Computed values

With DFT-PBEsol, we obtain for cubic LiGa (No. 227) (-3% isotropic strain within the (001) plane) an intrinsic resistivity at 300 K of 37.1 micro-ohm cm.
With DFT-r2SCAN, we obtain for hexagonal ZrMoN2 (No. 187) an intrinsic resistivity at 300 K of 73.7 micro-ohm cm.